Calculated properties

According to DFT (r2SCAN), cleavage on the (010) plane of Ga2O3 [C2/m] (β-gallia-type structure, axes b < c < a, β = 104°, cut between atomic planes 1.52 Å apart, with Ga and O outermost on both sides) (remark: not checked against measurements) has a rigid work of separation (both faces together, unrelaxed) of 5.01 J/m², a peak traction (in rigid separation) of 39.5 GPa, an opening at the peak traction of 0.45 Å and a rigid work of separation per broken bond of 1.81 eV.
At the PBEsol on rescaled r2SCAN geometries level, decohesion between adjacent (10$\bar{1}$4) planes in AlN [P6$_{3}$mc, No. 186] (wurtzite, cleavage between layers 0.38 Å apart, Al/Al terminations) (remark: not checked against measurements; may be of another magnetic state; may depend on the slab's thickness) shows a rigid work of separation (both faces together, unrelaxed) of 7.68 J/m².
According to r2SCAN+rVV10 on r2SCAN geometries, decohesion between adjacent (001) planes in TiO$_{2}$ [P4$_{2}$/mnm, No. 136] (rutile structure, cleaved between atomic layers 1.48 Å apart, both surfaces terminated by Ti and O) (remark: not checked against measurements) has a rigid work of separation (both faces together, unrelaxed) of 5.90 J/m² and a peak traction (in rigid separation, estimated at r2SCAN's peak opening) of 41.8 GPa.
According to r2SCAN+rVV10 on r2SCAN geometries, decohesion between adjacent (100) planes in ZrSi$_{2}$ [Cmcm, No. 63] (C49 structure, axes c < a < b, cut through an atomic plane whose atoms are split between the two faces, 1 Zr + 1 Si per cell outermost on one face and 1 Zr + 3 Si per cell on the other) (remark: not checked against measurements; r2SCAN probably overstates the clean faces' magnetism; this cut was chosen for its relaxed work, and a flat one may break fewer bonds) has a rigid work of separation (both faces together, unrelaxed) of 4.73 J/m² and a peak traction (in rigid separation, estimated at r2SCAN's peak opening) of 26.4 GPa.